First-principles data

| formula | case | functional | remark | core-level Si 2p binding-energy shift (relative to the mean line inside the Si without the defect) [eV] |
|---|---|---|---|---|
| Si(110) with an overlayer of SiO₂ | Si atom (bonded to 1 O at 1.68 Å and 3 Si at 2.30 to 2.33 Å; 3.9 Å from the defect's centre; 1.1 Å into the Si from the interface) at a Si vacancy (charge -1; spin moment 1 μB; 1.0 Å into the Si from the interface) in a stack | PBEsol ΔSCF on HSE06 geometries | atoms' shifts narrowly missed their lab check; one small model of the interface; the mean of any spin-split line; the frozen core made Si's shifts 12% too large in test molecules | 0.16 |